## Cu2NiPbO4 [P2/m, no. 10]
vdW-DF-cx results
remark: not the ground state; doubtful: it includes the strain energy of another functional's geometry
ΔHf: -0.69 eV atom⁻¹